First-principles data

- pristine Ir(111), surface Ir atom (bonded to 9 Ir, and to F of the adsorbate; level with the adsorbate-free surface's top heavy atom; one of 2 alike) beside intact adsorbed TaF5, surface coverage 0.98 nm⁻²: r²SCAN ΔSCF on r²SCAN+rVV10 geometries (remark: its lab check passed, but had no case like this) Ir 4f7/2 core-level binding energy (CLBE, Fermi-level reference, aligned to one measured peak) 60.62 eV, iridium 4f7/2 core-electron binding energy shift (ΔCEBE) from the same level in the substrate -0.19 eV, Ir 4f7/2 initial-state shift vs. the substrate line -0.18 eV, Ir 4f7/2 final-state shift vs. the substrate line -0.01 eV